First-principles data

GW (G0W0 from r2SCAN) predicts that Ho$_2$O$_7$Zr$_2$ pyrochlore (remark: 4f levels left out) has a calculated band gap of 4.7 eV.